{"compound": "isolated Mo atom adsorbed on Ru(0001) covered by two pseudomorphic Re overlayers", "method": "r²SCAN+rVV10", "remark": "the added element's arrangement is assumed", "distance to the nearest Re atom (at the easiest hop's saddle) [Å]": 2.35, "height above the clean surface's outermost atom (at the easiest hop's saddle) [Å]": 1.88, "Bader charge (at the easiest hop's saddle) [e]": 0.25, "magnitude of its Hirshfeld spin moment (at the easiest hop's saddle) [μB]": 0.00}